Simulation summary

Q: What does DFT-r2SCAN give for interstitial O at the Σ3 (112)[1-10] symmetric tilt grain boundary in CsCl-type RhAl (one solute atom per 0.87 nm²) (remark: not checked against measurements)?
A: The energy of the solute at its most stable segregation site minus that at an interstitial site in bulk RhAl is -1.74 eV.